Calculated properties

At the WC level, the (100) surface plane of RhCs2F4Cl2 in I4/mmm (3.5-Å-thick slab) shows a maximum spin magnetic moment on a single atom of 0.681 μ_B.